r2SCAN with HSE06's shift predicts that amorphous Sb35As15Te50 (remark: a learned potential made the glass) has a refractive index at 1550 nm of 4.949. r2SCAN gives amorphous Co34Fe51Zr15 (remark: a learned potential made the glass) a density of 7.835 g/cm³, a mean coordination of 12.6, a mean bond length of 2.662 Å and a formation energy of 0.00193 eV/atom. r2SCAN with HSE06's shift predicts that amorphous As5Ge25S40Te30 (remark: a learned potential made the glass) has a refractive index at 1550 nm of 2.842. r2SCAN with HSE06's shift gives amorphous As6Ge36In9Se49 (remark: a learned potential made the glass; this method failed a lab check: Tauc gap, between like materials) a calculated Tauc gap of 0.828 eV. r2SCAN with HSE06's shift gives amorphous SiAlZrOxNy (Si:Al:Zr = 68:19:13, O:N = 60:40) (remark: a learned potential made the glass) a calculated Tauc gap of 3.95 eV and a refractive index at 633 nm of 1.854. r2SCAN with HSE06's shift predicts that amorphous B55C35N10 at 3.082 g/cm³ (remark: a learned potential made the glass; this method failed a lab check: refractive index) has a refractive index at 633 nm of 3.330. r2SCAN+rVV10 predicts that amorphous Si0.5La0.25Zr0.25O1.875 (remark: a learned potential made the glass) has a density of 4.267 g/cm³, a Young's modulus of 89.3 GPa, a mean coordination of the cations of 5.36, a mean bond length of 2.075 Å and a formation energy of -3.36 eV/atom. r2SCAN with HSE06's shift predicts that amorphous Ge30S32Te20Se18 (remark: a learned potential made the glass; this method failed a lab check: Tauc gap, between like materials) has a calculated Tauc gap of 1.26 eV. r2SCAN gives amorphous Si50La21Ti19Al10 oxide (remark: a learned potential made the glass) a static dielectric constant of 11.5. r2SCAN+rVV10 gives amorphous HfScAlOxNy (Hf:Sc:Al = 55:25:20, O:N = 50:50) (remark: a learned potential made the glass) a density of 7.317 g/cm³, a Young's modulus of 149 GPa, a mean coordination of the cations of 5.31, a mean bond length of 2.084 Å and a formation energy of -2.61 eV/atom. r2SCAN+rVV10 predicts that amorphous Zn70W20Ge10 oxide (remark: a learned potential made the glass) has a density of 5.845 g/cm³, a Young's modulus of 66.6 GPa, a mean coordination of the cations of 4.46, a mean bond length of 1.933 Å and a formation energy of -1.81 eV/atom. r2SCAN with HSE06's shift gives amorphous As19Se37S31Te13 (remark: a learned potential made the glass; this method failed a lab check: Tauc gap, between like materials) a calculated Tauc gap of 1.23 eV.